r²SCAN predicts that GaZnHf (space group C2/m) has a Hf 5d orbital occupancy per atom of 3.3, a normalized first moment of the occupied Hf 5d projected density of states about E_F of -2.21 eV, a Zn 3d orbital occupancy per atom of 9.9, a normalized first moment of the occupied Zn 3d projected density of states about E_F of -7.74 eV, a Ga 4s orbital occupancy per atom of 1.1 and a normalized first moment of the occupied Ga 4s projected density of states about E_F of -7.36 eV.

r2SCAN+rVV10 predicts that NaOsH2Br8 (space group C2/m) has an Os 5d orbital occupancy per atom of 6.0, a normalized first moment of the occupied Os 5d projected density of states about the VBM of -3.61 eV, a H 1s orbital occupancy per atom of 0.6, a normalized first moment of the occupied H 1s projected density of states about the VBM of -5.25 eV, a Br 4p orbital occupancy per atom of 5.3 and a normalized first moment of the occupied Br 4p projected density of states about the VBM of -1.98 eV.